Calculated properties

PET-MAD-S 1.6 (machine-learned potential) predicts that the H_i^{0} defect in W3Ag (space group Pm-3m) (32-atom simulation cell, W-rich chemical potentials) has a defect formation energy of 0.61 eV.
GGA-PBE predicts that the v_Cr^{0} defect in MoCr2Si6 (space group C222) (36-atom simulation cell, with respect to the elemental phases) (remark: doubtful: it includes the strain energy of another functional's geometry) has a defect formation energy of 2.74 eV.
r²SCAN+D3(BJ)-ATM predicts that a neutral N vacancy (next to 2 Nb and 4 Ti) in TiNbCN (space group P-1) (32-atom cell, from the pure elements) (remark: doubtful: it includes the strain energy of another functional's geometry) has a defect formation energy of 2.51 eV.
MACE-MPA-0 (machine-learned potential) gives the As_i^{0} defect in wurtzite aluminum arsenide (36-atom simulation cell, Al-rich chemical potentials) a defect formation energy of 3.36 eV.
r2SCAN meta-GGA predicts that the v_Li^{0} defect in NaLi3H4 (space group Pm-3m) (32-atom simulation cell, with respect to the elemental phases) has a defect formation energy of 3.32 eV.
GGA-PBEsol predicts that the Ti_Al^{0} defect (next to 7 Al and 5 Ti) in TiAl3 (titanium trialuminide) (space group C2/m) (24-atom simulation cell, Ti-rich chemical potentials) has a defect formation energy of -0.25 eV.
GGA-PBEsol predicts that the H_i^{0} defect in SrSe (strontium selenide) (space group I4/mmm) (+3% biaxial (001) strain, 32-atom supercell, Sr-rich conditions) has a defect formation energy of 1.66 eV.
PET-MAD-S 1.6 (machine-learned potential) gives the v_Sb^{0} defect (next to 1 Cd and 3 Sn) in CdSnSb2 (space group R3m) (28-atom simulation cell, with respect to the elemental phases) a defect formation energy of 1.63 eV.
GGA-PBE gives a neutral O interstitial in ZrSiC2 (space group R3m) (28-atom cell, from the pure elements) (remark: doubtful: it includes the strain energy of another functional's geometry) a defect formation energy of -2.09 eV.
PET-OMat-S+D3(BJ) (machine-learned potential) gives the Sb_As^{0} defect in GaAl2AsSb2 (space group Cm) (30-atom simulation cell, with respect to the elemental phases) a defect formation energy of 0.55 eV.
GGA-PBE gives a neutral S vacancy in Cu2ZnSnS4 (space group I-42m) (32-atom cell, from the pure elements) a defect formation energy of 1.41 eV.
r2SCAN meta-GGA predicts that the v_N^{0} defect in ScGaN2 (space group R-3m) (28-atom simulation cell, with respect to the elemental phases) has a defect formation energy of 3.85 eV.
DFT-LDA predicts that the v_Si^{0} defect (site 2 of 2) in GeSi3O8 (space group C2) (24-atom simulation cell, with respect to the elemental phases) has a defect formation energy of 15.58 eV.
PET-OMAD-S (machine-learned potential) predicts that a neutral Sc-on-Ta antisite in ScTaC2 (space group P63/mmc) (32-atom cell, from the pure elements) has a defect formation energy of 0.81 eV.
GGA-PBE predicts that the v_S^{0} defect (next to 1 Al and 2 Ga) in GaAlS3 (space group P-1) (30-atom simulation cell, with respect to the elemental phases) has a defect formation energy of 1.67 eV.
r²SCAN+rVV10 predicts that the C_Ge^{0} defect in Pb3SiGe2C6 (space group P31m) (36-atom simulation cell, with respect to the elemental phases) (remark: doubtful: it includes the strain energy of another functional's geometry) has a defect formation energy of 5.06 eV.
PBE+D3(BJ) predicts that the F_i^{0} defect in Zn6SSe4Te (space group P3m1) (36-atom simulation cell, with respect to the elemental phases) (remark: doubtful: it includes the strain energy of another functional's geometry) has a defect formation energy of -2.16 eV.
BLYP predicts that the Sn_Ge^{0} defect in SnSiGe2 (space group P-4m2) (32-atom simulation cell, with respect to the elemental phases) (remark: doubtful: it includes the strain energy of another functional's geometry) has a defect formation energy of 0.72 eV.
PET-OMat-S+D3(BJ) (machine-learned potential) gives a neutral Se vacancy in a sheet of GaSe (36-atom cell, Ga-rich) a defect formation energy of 1.62 eV.
GGA-PBEsol gives the v_Zn^{0} defect (site 4 of 4) in MgZn4S4Se (space group Cm) (30-atom simulation cell, with respect to the elemental phases) a defect formation energy of 4.07 eV.
MACE-MPA-0 (machine-learned potential) gives the O_i^{0} defect in ZrTa4C5 (space group I4/m) (30-atom simulation cell, with respect to the elemental phases) a defect formation energy of 1.92 eV.
SevenNet-l3i5 (machine-learned potential) predicts that the Ti_Hf^{0} defect in HfTiSi4 (space group P2/c) (24-atom simulation cell, with respect to the elemental phases) has a defect formation energy of 0.00 eV.
r2SCAN meta-GGA gives a neutral Ga vacancy in GaAlSb2 (space group P3m1) (36-atom cell, from the pure elements) (remark: doubtful) a defect formation energy of 2.56 eV.
DFT-LDA gives a neutral P vacancy (site 2 of 2) in Ti2P (space group P-62m) (27-atom cell, P-rich) (remark: doubtful: it includes the strain energy of another functional's geometry) a defect formation energy of 4.61 eV.
GGA-PBE gives the In_i^{0} defect in WZ indium phosphide (36-atom simulation cell, In-rich chemical potentials) (remark: doubtful) a defect formation energy of 2.51 eV.
PET-OMat-S (machine-learned potential) predicts that the v_La^{0} defect in La2C3 (lanthanum sesquicarbide) (space group I-43d) (40-atom simulation cell, La-rich chemical potentials) has a defect formation energy of 2.17 eV.
rev-vdW-DF2 gives a neutral Al-on-Ga antisite in InGaAlSb3 (space group P3m1) (24-atom cell, from the pure elements) (remark: doubtful: it includes the strain energy of another functional's geometry) a defect formation energy of -0.13 eV.
r2SCAN meta-GGA predicts that the v_Ti^{0} defect in Hf3Ti2Ga3 (space group P63/mcm) (32-atom simulation cell, with respect to the elemental phases) (remark: doubtful: it includes the strain energy of another functional's geometry) has a defect formation energy of 2.80 eV.
GGA-PBE predicts that the v_C^{0} defect (site 3 of 4) in Ta7NbC8 (space group C2/m) (32-atom simulation cell, with respect to the elemental phases) has a defect formation energy of 0.57 eV.
PBE+D3(BJ) predicts that the v_W^{0} defect (next to 6 Se) in WMoSe3Te (space group P3m1) (36-atom simulation cell, with respect to the elemental phases) has a defect formation energy of 4.81 eV.
GGA-PBEsol predicts that the v_C^{0} defect (next to 2 C and 2 Si) in C3Si (space group P-4m2) (+1% biaxial (001) strain, 32-atom supercell, Si-rich conditions) has a defect formation energy of 1.67 eV.
GGA-PBE gives a neutral Ge vacancy in MgGeO3 (space group R32) (40-atom cell, from the pure elements) (remark: doubtful: it includes the strain energy of another functional's geometry) a defect formation energy of 9.90 eV.